Within r²SCAN+rVV10, a-Al2O3–Ta2O5–La2O3 (53 mol% Al2O3, 36 mol% Ta2O5, 11 mol% La2O3) (remark: a learned potential made the glass) is found to have a mass per unit volume of 5.640 g/cm^3, a modulus of elasticity of 111 GPa, an avg. CN of cations of 5.28, a bond length averaged over all bonds of 1.980 Å and a ΔE_form of -3.21 eV/atom.

Fe72Ni8P20 metallic glass (at.%) was studied in r2SCAN meta-GGA (remark: a learned potential made the glass), where its mass per unit volume equals 7.233 g/cm^3, its mean coordination number ⟨r⟩ equals 12.2, its bond length averaged over all bonds equals 2.548 Å and its ΔE_form equals -0.117 eV/atom.

amorphous Si66Mg19Zr15 oxide was studied in r²SCAN+rVV10 (remark: a learned potential made the glass), where its mass per unit volume equals 2.892 g/cm^3, its modulus of elasticity equals 77.2 GPa, its avg. CN of cations equals 4.41, its bond length averaged over all bonds equals 1.797 Å and its ΔE_form equals -3.06 eV/atom.

Fe77Si5B18 metallic glass (at.%) was studied in r2SCAN meta-GGA (remark: a learned potential made the glass), where its mass per unit volume equals 7.192 g/cm^3, its mean coordination number ⟨r⟩ equals 12.1, its bond length averaged over all bonds equals 2.474 Å and its ΔE_form equals 0.00103 eV/atom.

a-Ge11As22Te25Se42 (at.%) was studied in r²SCAN+rVV10 (remark: a learned potential made the glass), where its mass per unit volume equals 4.739 g/cm^3, its modulus of elasticity equals 16.0 GPa, its mean coordination number ⟨r⟩ equals 2.45, its bond length averaged over all bonds equals 2.496 Å and its ΔE_form equals -0.0383 eV/atom.

amorphous Ge19Te74S7 was studied in r²SCAN+rVV10 (remark: a learned potential made the glass), where its mass per unit volume equals 5.242 g/cm^3, its modulus of elasticity equals 17.8 GPa, its mean coordination number ⟨r⟩ equals 2.47, its bond length averaged over all bonds equals 2.661 Å and its ΔE_form equals 0.0532 eV/atom.

Within r²SCAN+rVV10, amorphous Zn56Mg26Si18 oxide (remark: a learned potential made the glass) is found to have a mass per unit volume of 4.299 g/cm^3, a modulus of elasticity of 92.6 GPa, an avg. CN of cations of 4.30, a bond length averaged over all bonds of 1.939 Å and a ΔE_form of -2.23 eV/atom.

amorphous Si54Mg46 oxide was studied in r²SCAN+rVV10 (remark: a learned potential made the glass), where its mass per unit volume equals 2.703 g/cm^3, its modulus of elasticity equals 90.9 GPa, its avg. CN of cations equals 4.36, its bond length averaged over all bonds equals 1.830 Å and its ΔE_form equals -2.99 eV/atom.

Co38Ga19Ni18B25 metallic glass (at.%) was studied in r2SCAN meta-GGA (remark: a learned potential made the glass), where its mass per unit volume equals 8.015 g/cm^3, its mean coordination number ⟨r⟩ equals 11.6, its bond length averaged over all bonds equals 2.402 Å and its ΔE_form equals -0.0808 eV/atom.

Within a learned potential, a-Si0.61La0.23Al0.16O1.1N0.47 is found to have a density (d) of 3.730 g/cm^3, a number of atoms per unit volume of 74.39 atoms/nm³ and a cation coordination number (average) of 4.756.

Within r²SCAN+rVV10, amorphous HfO2-doped ZrO2 (17 mol% HfO2) (remark: a learned potential made the glass) is found to have a mass per unit volume of 6.093 g/cm^3, a modulus of elasticity of 143 GPa, an avg. CN of cations of 6.50, a bond length averaged over all bonds of 2.124 Å and a ΔE_form of -3.67 eV/atom.

Within r²SCAN+rVV10, a-In2O3–SnO2–ZnO–ZrO2 (19 mol% In2O3, 33.3 mol% SnO2, 23.8 mol% ZnO, 23.8 mol% ZrO2) (remark: a learned potential made the glass) is found to have a mass per unit volume of 6.308 g/cm^3, a modulus of elasticity of 119 GPa, an avg. CN of cations of 5.69, a bond length averaged over all bonds of 2.108 Å and a ΔE_form of -2.15 eV/atom.

Within r²SCAN+rVV10, a-In2O3–ZrO2–Ga2O3 (39.7 mol% In2O3, 41.3 mol% ZrO2, 19 mol% Ga2O3) (remark: a learned potential made the glass) is found to have a mass per unit volume of 6.069 g/cm^3, a modulus of elasticity of 107 GPa, an avg. CN of cations of 5.60, a bond length averaged over all bonds of 2.099 Å and a ΔE_form of -2.37 eV/atom.

a-As5Te78S17 (at.%) was studied in r²SCAN+rVV10 (remark: a learned potential made the glass), where its mass per unit volume equals 5.324 g/cm^3, its modulus of elasticity equals 20.3 GPa, its mean coordination number ⟨r⟩ equals 2.28, its bond length averaged over all bonds equals 2.719 Å and its ΔE_form equals 0.115 eV/atom.

Within r2SCAN meta-GGA, Mo58Ti16Al14Nb12 metallic glass (at.%) (remark: a learned potential made the glass) is found to have a mass per unit volume of 7.945 g/cm^3, a mean coordination number ⟨r⟩ of 12.7, a bond length averaged over all bonds of 2.879 Å and a ΔE_form of 0.0881 eV/atom.

Within r²SCAN+rVV10, a-TiO2–SiO2–Ta2O5 (54.3 mol% TiO2, 37 mol% SiO2, 8.7 mol% Ta2O5) (remark: a learned potential made the glass) is found to have a mass per unit volume of 3.909 g/cm^3, a modulus of elasticity of 82.7 GPa, an avg. CN of cations of 4.85, a bond length averaged over all bonds of 1.825 Å and a ΔE_form of -3.11 eV/atom.